Simulation summary

Q: What does r²SCAN give for Rh migration by the vacancy mechanism in TiN (space group Fm-3m) (on Ti's site, paired with a vacancy of Ti)?
A: The Bader charge on Rh in the most stable configuration is 0.90 e, the μ(Rh) in the lowest-energy state is 0 μB, the relaxation volume in the lowest-energy state is -1.7 Å3 and the shortest Rh-N distance in the lowest-energy state is 2.08 Å.

Q: What does r²SCAN give for a Rh atom occupying a C lattice site (RhC) in tantalum hemicarbide (space group No. 164)?
A: The partial charge on rhodium from Bader analysis is -1.64 e, the Rh site moment, m(Rh) is 0 μB, the relaxation volume ΔV_rel is 16.3 Å3 and the shortest Rh-Ta interatomic distance is 2.29 Å.

Q: What does r²SCAN give for a Rh atom occupying a vanadium lattice site (Rh_V) in vanadium nitride (space group No. 187)?
A: The partial charge on rhodium from Bader analysis is 0.50 e, the Rh site moment, m(Rh) is 0 μB, the relaxation volume ΔV_rel is 3.4 Å3, the shortest Rh-N interatomic distance is 2.08 Å and the shortest Rh-V interatomic distance is 2.60 Å.

Task: estimate the r²SCAN result for vacancy-assisted Rh migration in titanium disilicide (space group No. 63) (on the Si site, paired with a V_Si, axes a < c < b).
Answer: q_Bader(Rh) at the transition state -0.75 e, local magnetic moment on Rh in the transition state 0 μB, transition-state relaxation volume -4.4 Å3, shortest Rh-Si interatomic distance at the saddle point 2.58 Å and shortest Rh-Ti interatomic distance at the saddle point 2.59 Å

Q: What does r²SCAN give for brittle cleavage along a (100) sheet of Rh solutes occupying Cu lattice sites in copper (space group No. 225) (3.92 Rh atoms/nm² (1 per 4 primitive in-plane cells), charge-neutral supercell, cleavage plane between atomic layers 1.79 Å apart, Rh in the crystal prior to cleavage)?
A: The partial charge on rhodium from Bader analysis is -0.43 e and the shortest Rh-Cu interatomic distance is 2.527 Å.

Q: What does r²SCAN give for an excess Rh atom in non-crystalline Ta2O5 (total cell charge +3, mean over cells of the lowest-energy site) (remark: a learned potential made the glass)?
A: The Bader partial charge of rhodium is 1.42 e and the N↑ − N↓ is 0.0 μB.

Task: estimate the r²SCAN result for an excess Rh atom in non-crystalline As2Se3 (total cell charge -1, mean over cells of the lowest-energy site) (remark: a learned potential made the glass; the guest binds to a flaw of the glass in some cells).
Answer: Bader partial charge of rhodium 0.21 e and N↑ − N↓ 0.0 μB

Task: estimate the r²SCAN result for Rh interstitial in amorphous SiBCN with an H content of 8% (total cell charge 0, mean over cells of the lowest-energy site) (remark: the glass is a bond-switching model; the guest binds to a flaw of the glass in some cells; charge or spin leaves the guest in some cells).
Answer: Bader partial charge of rhodium -0.27 e and N↑ − N↓ 1 μB